Relaxed structures from a DFT study of interstitial H near the interface of ZrO2/SiO2 on Si(001)

They can include metastable forms and reference structures, such as a clean host or a free molecule. Learned potentials proposed many of the starting structures, and made any amorphous part.

A periodic cell (H9O260Si244Zr66, net moment 1 μB), relaxed in HSE06:
579
Lattice="10.8885 10.8885 0 -10.8885 10.8885 0 1.0815 -0.3679 38.1182" pbc="T T T"
O -2.562 8.103 0.234
O -8.029 13.605 0.173
O 2.86 13.605 0.173
O -2.562 18.991 0.234
Si -1.422 9.258 0.29
Si -6.852 14.728 0.303
Si 4.037 14.728 0.304
Si -1.422 20.146 0.29
Si 1.601 1.717 0.433
Si 2.009 7.043 0.391
Si 1.601 12.606 0.433
Si 2.009 17.931 0.391
Si -3.682 6.964 0.518
Si -6.78 9.379 0.454
Si 4.108 9.379 0.454
Si -3.682 17.853 0.518
Si -1.707 3.564 0.642
Si -3.379 12.675 0.596
Si 7.51 12.675 0.596
Si -1.707 14.452 0.643
Si 0.248 8.137 1.569
Si -8.058 10.934 1.645
Si 2.831 10.934 1.645
Si 0.248 19.026 1.569
Si 3.029 5.449 1.735
Si -2.406 10.895 1.738
Si 8.482 10.895 1.738
Si -5.214 13.659 1.681
Si 5.675 13.658 1.681
Si 3.029 16.338 1.735
Si -2.577 5.376 1.825
Si -5.25 8.182 1.772
Si 5.638 8.182 1.772
Si -2.577 16.265 1.825
Si 0.106 2.749 1.873
Si 0.107 13.637 1.874
Si -1.099 6.785 3.019
Si -9.359 9.525 3.022
Si 1.53 9.525 3.022
Si -6.615 12.259 3.002
Si 4.273 12.258 3.002
Si -1.099 17.673 3.019
Si 1.562 4.148 3.087
Si -6.547 6.789 3.147
Si 4.342 6.789 3.147
Si -3.853 9.562 3.072
Si 7.035 9.562 3.072
Si 1.562 15.036 3.087
Si -1.103 1.283 3.213
Si -3.963 4.098 3.18
Si -1.103 12.171 3.213
Si -3.964 14.987 3.18
Si -7.975 8.181 4.407
Si -2.481 8.156 4.394
Si 2.913 8.181 4.407
Si -5.258 10.907 4.407
Si 5.631 10.907 4.407
Si -7.959 13.62 4.4
Si 2.93 13.62 4.4
Si -2.481 19.044 4.394
Si -2.538 2.699 4.458
Si 0.215 5.479 4.461
Si -10.632 10.827 4.518
Si 0.257 10.826 4.518
Si -2.538 13.588 4.458
Si 0.215 16.367 4.461
Si -5.246 5.457 4.558
Si -5.246 16.346 4.558
Si -1.155 4.083 5.794
Si 4.252 4.073 5.827
Si -3.831 6.826 5.825
Si 1.568 6.836 5.802
Si -6.603 9.535 5.783
Si -1.151 9.489 5.819
Si 4.286 9.535 5.783
Si -3.906 12.244 5.802
Si 6.983 12.244 5.802
Si -9.282 12.252 5.809
Si 1.606 12.251 5.809
Si -1.155 14.971 5.794
Si 4.252 14.961 5.827
Si -3.831 17.715 5.825
Si 1.569 17.725 5.802
Si -1.151 20.377 5.819
Si -2.525 10.878 7.137
Si 8.363 10.878 7.137
Si 0.213 2.72 7.154
Si -2.496 5.441 7.187
Si 2.91 5.465 7.159
Si 0.207 8.15 7.189
Si -5.227 8.183 7.16
Si 5.661 8.183 7.16
Si -7.937 10.898 7.183
Si 2.952 10.898 7.183
Si -5.251 13.609 7.163
Si 0.213 13.608 7.154
Si 5.638 13.609 7.164
Si -2.496 16.329 7.186
Si 2.91 16.353 7.159
Si 0.207 19.038 7.188
Si -1.173 1.356 8.498
Si -3.889 4.075 8.521
Si 1.559 4.108 8.513
Si -6.594 6.803 8.514
Si 4.294 6.803 8.514
Si -9.317 9.522 8.522
Si -3.861 9.539 8.525
Si 1.571 9.521 8.522
Si 7.026 9.54 8.525
Si -1.173 12.243 8.498
Si -6.575 12.26 8.548
Si 4.313 12.259 8.548
Si -3.889 14.963 8.521
Si 1.56 14.996 8.513
Si -1.145 6.799 8.561
Si -1.145 17.688 8.56
Si 2.951 2.778 9.862
Si -5.241 5.44 9.886
Si 0.209 5.435 9.912
Si 5.647 5.439 9.886
Si -7.936 8.175 9.883
Si -2.523 8.17 9.904
Si 2.952 8.174 9.884
Si 8.365 8.17 9.902
Si -5.194 10.905 9.895
Si 0.168 10.862 9.852
Si 5.693 10.904 9.896
Si 11.056 10.863 9.852
Si -2.54 13.589 9.88
Si 8.348 13.59 9.881
Si 2.952 13.666 9.862
Si 0.21 16.323 9.909
Si 1.559 1.374 11.098
Si 1.56 12.261 11.098
Si -1.204 4.08 11.224
Si -3.902 6.809 11.246
Si 1.585 6.814 11.245
Si 6.986 6.81 11.244
Si -6.533 9.527 11.225
Si 4.355 9.525 11.226
Si -1.202 14.967 11.221
Si 1.585 17.703 11.242
Si 4.314 4.1 11.296
Si -1.183 9.533 11.289
Si 9.704 9.533 11.288
Si -3.863 12.24 11.313
Si 7.025 12.241 11.313
Si 4.315 14.988 11.296
Si -7.922 10.969 12.426
Si 2.967 10.968 12.427
Si 0.172 2.649 12.462
Si 0.174 13.537 12.46
Si -2.553 5.458 12.603
Si 2.964 5.51 12.636
Si 0.218 8.168 12.604
Si -2.551 16.347 12.598
Si 2.966 16.4 12.633
Si 0.218 19.056 12.601
Si -5.207 8.173 12.662
Si 5.681 8.17 12.664
Si -2.558 10.844 12.724
Si 8.329 10.843 12.723
Si -5.214 13.613 12.684
Si 5.676 13.614 12.686
Si 1.529 4.038 13.738
Si 1.53 14.928 13.734
Si -9.222 9.599 13.765
Si 1.667 9.6 13.769
Si -1.161 6.814 13.959
Si -6.614 12.2 13.955
Si -1.105 12.207 13.955
Si 4.275 12.2 13.955
Si 9.78 12.207 13.954
Si -3.877 15.006 14.049
Si -1.161 17.702 13.955
Si -6.636 6.916 14.081
Si 4.253 6.913 14.085
Si 7.009 15.007 14.056
Si -3.884 9.474 14.18
Si 7.004 9.472 14.179
Si 2.616 2.514 15.102
Si 0.04 5.176 15.094
Si 2.62 13.407 15.099
Si 0.042 16.066 15.09
Si 0.557 0.178 15.183
Si -2.168 2.962 15.222
Si -7.612 8.775 15.242
Si 3.278 8.774 15.245
Si 0.562 11.071 15.188
Si -2.166 13.854 15.217
Si -5.793 10.399 15.254
Si 5.097 10.399 15.254
Si -5.034 5.764 15.353
Si 5.857 5.756 15.351
Si -2.645 7.844 15.503
Si 8.241 7.84 15.5
O 1.558 1.387 15.625
O 1.562 12.282 15.627
O -1.054 4.08 15.693
O -1.052 14.971 15.689
O -3.823 6.762 15.797
O 7.062 6.759 15.797
H 0.82 5.799 16.184
H 0.823 16.689 16.18
O 3.041 14.215 16.443
O 3.034 3.315 16.451
O 0.321 10.252 16.59
O -2.721 13.097 16.553
O 8.172 13.089 16.56
O 0.313 21.133 16.582
O 2.498 8.661 16.715
H -5.515 10.826 16.655
H 5.376 10.825 16.655
O 2.495 19.55 16.712
O 5.145 5.376 16.765
O 5.133 16.293 16.767
O -1.98 8.101 16.992
O -1.98 18.983 16.988
Si 1.294 9.372 17.563
Si 1.288 20.257 17.558
Si 2.573 3.392 17.998
O -0.851 5.941 18.046
Si 2.584 14.282 17.993
O -4.413 14.415 17.987
O 6.475 14.437 17.955
O -0.846 16.824 18.043
O 1.064 4.015 18.123
Si -3.011 13.61 18.059
Si 7.866 13.618 18.057
O 1.073 14.897 18.125
Si 5.318 4.635 18.181
Si -1.097 7.53 18.241
Si 5.318 15.539 18.175
Si -1.098 18.412 18.236
O 0.34 19.148 18.249
O 0.343 8.264 18.253
O -1.666 3.504 18.529
O -1.656 14.388 18.525
O 2.619 1.918 18.631
O 2.65 12.803 18.612
O 3.822 4.206 18.667
Si -0.391 4.521 18.692
O -8.927 10.274 18.716
O 1.973 10.273 18.722
O 3.827 15.1 18.666
Si -0.383 15.406 18.691
O -3.355 12.385 19.026
O 7.488 12.411 19.035
O -4.954 5.571 19.357
O 5.93 5.567 19.357
Si -8.863 11.649 19.569
Si 2.06 11.655 19.563
O -1.855 7.78 19.68
O -1.862 18.662 19.673
O 0.519 1.236 19.95
O 0.558 12.143 19.956
H -5.861 12.683 19.958
O -4.23 10.107 20.052
O 6.626 10.122 20.052
O -0.181 4.747 20.269
Si -3.338 11.45 20.33
Si 7.512 11.467 20.332
O -0.177 15.634 20.268
O -1.755 11.13 20.552
O 9.092 11.14 20.562
Si -4.519 5.209 20.877
O -8.004 11.473 20.921
O 2.937 11.488 20.906
Si -4.516 16.097 20.875
Si -0.52 1.026 21.144
Si -0.488 11.917 21.141
O -3.073 4.565 21.158
O -3.07 15.45 21.154
Si -1.689 8.011 21.283
Si -1.69 18.899 21.274
Zr -4.912 8.825 21.372
Zr 5.971 8.826 21.371
O -5.605 15.068 21.526
O 5.279 15.063 21.517
O -4.538 6.676 21.58
O 6.356 6.676 21.577
O -0.52 8.963 21.683
O -3.803 12.116 21.719
O 7.037 12.141 21.714
O -0.513 19.847 21.66
O 3.25 5.774 21.771
O 3.255 16.667 21.766
Zr -1.174 4.478 21.889
Zr -1.172 15.366 21.887
O -0.865 2.419 21.961
O 4.134 8.246 21.968
O -6.753 8.252 21.979
O -0.853 13.305 21.96
O -1.57 6.603 22.131
O -3.039 8.586 22.085
O 7.851 8.589 22.076
O -1.57 17.492 22.127
O 2.857 3.166 22.243
O 2.851 14.058 22.238
Si 3.895 4.384 22.289
O 1.546 7.696 22.264
Si 3.892 15.273 22.283
O 1.546 18.583 22.261
O 0.145 0.29 22.429
O 0.186 11.185 22.423
Si 3.016 7.199 22.48
Si 3.016 18.088 22.48
O -5.51 10.299 22.661
O 5.383 10.292 22.668
Zr -7.754 11.933 22.831
Zr 3.133 11.936 22.824
O 0.389 4.809 23.236
Zr 0.693 9.24 23.221
O 0.391 15.699 23.235
Zr 0.686 20.126 23.213
Zr -3.313 6.65 23.407
O -8.308 9.975 23.375
O 2.59 9.977 23.372
Zr -3.312 17.54 23.404
Zr -4.307 11.765 23.614
Zr 6.574 11.768 23.615
O -6.009 12.838 23.673
O 4.868 12.835 23.678
O 1.6 1.829 23.817
O 1.608 12.722 23.827
O 3.856 4.605 23.942
O -4.423 5.037 23.943
O 3.856 15.495 23.936
O -4.421 15.928 23.944
O -2.038 4.892 24.023
O -2.036 15.782 24.019
Zr -0.46 1.556 24.056
O 3.346 7.222 24.145
O -5.007 7.632 24.145
O 5.882 7.633 24.143
Zr -0.452 12.448 24.052
O -2.473 12.907 24.1
O 8.408 12.901 24.099
O 3.344 18.108 24.145
Zr -6.454 9.221 24.233
Zr 4.435 9.222 24.24
Zr 1.849 3.842 24.255
Zr 1.851 14.734 24.256
Zr -0.468 6.041 24.83
O 0.571 7.849 24.786
O -0.249 10.639 24.849
Zr -0.468 16.93 24.829
O 0.569 18.738 24.781
O -2.169 7.459 24.874
O 10.639 10.637 24.854
O -2.17 18.348 24.873
O -4.656 10.176 24.986
O 6.232 10.177 24.99
Zr 5.033 5.949 25.105
Zr -3.376 14.528 25.144
Zr 7.507 14.527 25.145
Zr 5.03 16.836 25.104
O -7.175 11.216 25.194
O 3.714 11.211 25.205
O 0.114 3.084 25.358
O 0.113 13.973 25.358
O 1.375 5.494 25.557
O -4.311 12.591 25.625
O 6.571 12.593 25.626
O 1.374 16.385 25.558
Zr -6.352 13.096 25.822
Zr 4.531 13.094 25.828
O 2.712 3.03 25.994
O 2.712 13.925 25.998
Zr 2.139 7.324 26.14
O -7.181 8.776 26.139
O 3.709 8.771 26.145
O -5.297 14.917 26.058
O 5.587 14.918 26.059
Zr 2.138 18.215 26.138
O -4.189 6.287 26.455
O 6.698 6.289 26.456
O 3.752 6.037 26.639
O -2.283 9.78 26.632
O 8.604 9.779 26.633
O 3.751 16.929 26.638
O -1.107 6.016 26.708
O -1.108 16.906 26.707
Zr -2.585 7.596 26.886
Zr 8.303 7.597 26.885
Zr -0.365 10.436 26.917
Zr 10.522 10.434 26.918
Zr -4.077 10.668 26.866
Zr 6.81 10.667 26.869
O 1.475 0.795 27.005
O -2.899 3.763 27.043
O 1.286 9.141 27.014
Zr -7.857 10.477 27.037
Zr 3.031 10.474 27.043
O 1.477 11.684 27.006
O -2.897 14.652 27.043
O 1.286 20.029 27.012
O -0.952 1.475 27.17
O -0.95 12.364 27.171
Zr 0.941 2.738 27.262
Zr 0.941 13.627 27.262
O -6.172 11.794 27.464
O 4.715 11.795 27.471
O -4.393 8.849 27.699
O 6.495 8.849 27.701
Zr -4.385 4.925 28.022
Zr -4.384 15.814 28.022
O -0.908 7.955 28.137
O -0.907 18.845 28.135
O 1.895 6.88 28.192
O 1.894 17.769 28.191
O -0.495 3.939 28.33
O -3.622 12.041 28.305
O 7.266 12.041 28.306
O -0.495 14.828 28.331
O 2.255 3.771 28.453
Zr -1.995 13.391 28.545
Zr 8.893 13.391 28.545
O 2.254 14.66 28.455
Zr 3.363 5.479 28.64
O -5.97 14.571 28.602
O 4.917 14.571 28.603
Zr 3.362 16.368 28.64
O -2.856 6.195 28.675
O -2.856 17.084 28.675
Zr -0.925 5.888 28.881
Zr -0.924 16.778 28.88
O -5.68 6.407 28.986
O 5.209 6.406 28.987
O -8.087 9.693 29.02
O 2.8 9.692 29.025
O -0.263 10.348 29.018
O 10.626 10.348 29.019
Zr 0.836 8.53 29.13
Zr 0.837 19.419 29.129
Zr -5.281 12.778 29.351
Zr 5.607 12.779 29.352
O 0.89 1.891 29.532
Zr -5.103 8.341 29.544
Zr 5.786 8.34 29.545
O 0.89 12.78 29.533
O -3.585 14.358 29.562
O 7.303 14.358 29.563
O -5.478 10.505 29.809
O 5.412 10.505 29.811
O -7.158 12.409 30.036
O 3.73 12.409 30.039
O 0.16 6.969 30.262
O 0.16 17.859 30.261
Zr 2.345 2.973 30.36
O -1.647 12.751 30.434
O 9.242 12.751 30.435
Zr 2.344 13.862 30.361
O 2.872 5.114 30.521
O 2.873 16.003 30.521
O -3.499 8.235 30.552
O 7.39 8.234 30.553
Zr -7.275 10.371 30.678
Zr 3.616 10.372 30.681
Zr -0.002 11.382 30.752
Zr 10.887 11.383 30.752
O -1.331 4.639 30.938
O -1.33 15.528 30.938
O 0.923 9.376 31.044
O 0.929 20.265 31.043
O -6.443 8.499 31.072
O 4.447 8.499 31.075
O -5.033 13.388 31.419
O 5.855 13.388 31.42
Zr -2.964 14.143 31.571
Zr 7.925 14.142 31.571
O 1.952 0.878 31.775
O 1.951 11.765 31.776
O 1.073 3.695 31.856
O 1.073 14.584 31.856
Si -3.172 8.43 32.12
Si 7.718 8.429 32.121
O 3.531 3.409 32.223
Si -0.295 4.505 32.158
O 3.531 14.297 32.224
Si -0.295 15.395 32.158
O -3.805 4.943 32.271
Zr 0.279 7.899 32.327
O -3.805 15.831 32.271
Zr 0.281 18.789 32.326
O 2.43 7.226 32.436
O -1.708 7.88 32.379
O 2.431 18.115 32.435
O -1.706 18.769 32.379
O -3.425 9.972 32.505
O 7.464 9.972 32.505
O -1.006 10.986 32.456
O 9.883 10.985 32.456
Zr 2.532 5.197 32.641
Zr 2.532 16.086 32.641
Si -6.051 13.497 32.689
Si 4.837 13.496 32.689
O 0.356 5.838 32.781
O -3.055 12.615 32.815
O 7.835 12.614 32.815
O 0.357 16.727 32.781
O -4.357 7.603 32.947
O 6.533 7.602 32.948
O -7.685 9.857 32.875
O 3.203 9.856 32.876
Si -2.472 11.149 33.112
Si 8.417 11.148 33.112
O -6.636 12.023 33.062
O 4.252 12.023 33.061
O 4.756 5.966 33.159
Zr -6.809 7.979 33.157
Zr 4.079 7.978 33.158
Si -8.144 11.382 33.162
Si 2.743 11.382 33.163
O 4.756 16.854 33.158
O -1.084 3.61 33.29
Si -4.489 5.956 33.291
Si 6.401 5.956 33.291
O -1.084 14.499 33.29
O -5.454 14.196 34.036
O 5.434 14.195 34.037
O 0.3 8.72 34.133
O 0.3 19.609 34.133
O 1.926 0.797 34.486
O 1.926 11.684 34.488
O 2.437 5.231 34.6
O 2.437 16.12 34.6
O -3.681 5.847 34.703
O -2.615 10.97 34.734
O 8.275 10.969 34.734
O -3.679 16.734 34.703
Si -0.881 3.445 34.941
Si -0.881 14.334 34.942
O 3.421 7.634 35.009
O 3.422 18.522 35.008
O 0.639 2.887 35.3
O 0.639 13.776 35.3
O -1.622 7.462 35.45
O -1.621 18.351 35.449
O 3.497 2.526 35.53
O -1.244 4.911 35.507
O -2.073 13.396 35.458
O 3.497 13.414 35.53
O 8.815 13.396 35.458
O -1.243 15.799 35.508
Si 1.968 1.945 35.64
Si 2.449 6.472 35.634
Si -0.132 8.141 35.568
Si 1.968 12.833 35.64
Si -5.768 13.676 35.564
Si 5.121 13.675 35.564
Si 2.45 17.361 35.633
Si -0.132 19.03 35.567
Si -2.394 6.059 35.681
O -4.67 12.463 35.706
O 6.219 12.462 35.705
Si -2.393 16.947 35.681
Si -3.059 12.139 35.755
Si 7.83 12.139 35.755
O 0.945 6.995 35.928
O 0.947 17.885 35.928
O -0.083 9.214 36.815
O -5.448 14.67 36.819
O 5.441 14.67 36.819
O -0.083 20.103 36.815
O 1.888 1.238 37.096
O 2.876 5.901 37.094
O 1.888 12.126 37.097
O 2.877 16.79 37.094
O -3.024 6 37.175
O -3.024 16.888 37.175
O -2.728 11.681 37.258
O 8.16 11.68 37.258
H -0.149 3.621 37.43
H -5.051 9.586 37.363
H 5.838 9.585 37.362
H -0.149 14.509 37.431
O -6.783 7.883 38.095
O 4.106 7.882 38.095
